Simulation summary

## YbTiWO6 (space group #99), using the YbHfWO6 cell parameters
DFT (PBEsol) results
average Ti-site bond length (5 nearest neighbors): 1.951 Å